compound  theory  remark  upper-limit log10 k (k in s⁻¹) at 300 °C with 100 Pa of N₂ as bath gas
the gas-phase reaction Al(CH2CHCH2)(C2H5)2 → AlH(CH2CHCH2)(C2H5) + C2H4  transition-state theory on ωB97M(2)//PBE0-D3(BJ) with Lindemann falloff  the same calculation in ωB97M-V missed its lab check on main-group rates; a bond opens before this saddle, over an unknown barrier  0.2
gas-phase reaction CH3CHNC(CH3)NC(CH2)CH3 → CH3C(CH2)NCCH3 + CH3CHN  a collision-limit estimate on ωB97M(2)//PBE0-D3(BJ) with Lindemann falloff  not checked against measurements  -10.1